Within r²SCAN, Ta₅Pd₂H₅ (tantalum palladium hydride) (I4mm, no. 107) is found to have an average volume per atom of 10.7 Å^3/atom.